{"formula": "InNpCl5", "sg": "C2/c", "xc": "r2SCAN+rVV10", "conduction-band effective mass [m₀]": 30.00}